clean Ir(111), ordered monolayer of the thiol C8H18S (R-SH → RS* + ½ H2, R = octyl) by r2SCAN+rVV10 on rev-vdW-DF2 geometries (remark: this kind of calculation missed its lab check) → optimal packing density among 3.93, 4.49 and 5.24 (lowest energy per molecule) 3.93 molecules/nm²
bare Cu(111), ordered monolayer of the alkyne C20H38 (R-C≡CH → RCC* + ½ H2, R = octadecyl) by optB88-vdW on rev-vdW-DF2 geometries (remark: this kind of calculation missed its lab check) → optimal packing density among 3.64, 4.55 and 5.21 (lowest energy per molecule) 3.64 molecules/nm²
bare Co(0001), ordered monolayer of the carboxylic acid C3H6O2 (R-COOH → RCOO* + ½ H2, R = ethyl) by rev-vdW-DF2 (remark: this kind of calculation missed its lab check) → optimal packing density among 3.81, 4.76 and 5.44 (lowest energy per molecule) 4.76 molecules/nm²
pristine (0001) face of the α polymorph of Al₂O₃, ordered monolayer of the carboxylic acid C9H18O2 (R-COOH → RCOO* + H*, R = octyl, H* on a surface anion) by rev-vdW-DF2 (remark: this kind of calculation missed its lab check) → optimal packing density among 2.56, 3.41 and 5.11 (lowest energy per molecule) 3.41 molecules/nm²